Y3Ir9Sn3Si2 (P-62m) / r2SCAN meta-GGA / reflectance (λ = 450 nm) 48 % / reflectance (λ = 550 nm) 54 % / reflectance (λ = 633 nm) 57 % / reflectance (λ = 650 nm) 56 %